InF3(01-12), top In atom (originally bonded to 6 F) carrying 1 NMe3, 1.17 nm² cell by r2SCAN+rVV10 (remark: a state may be metastable) -> Bader charge of the In atom 2.15 e, sum of the Bader charges of the ligands 0.22 e, outward atomic displacement of In 0.23 Å, minimum In-surface bond length 2.04 Å, number of unbroken bonds between the In atom and the surface 5
BiSbTe₃ (space group P2/m, #10), Sb-site In, ordered alloy by r2SCAN+rVV10 -> Bader charge of the In atom in charge state 0 0.85 e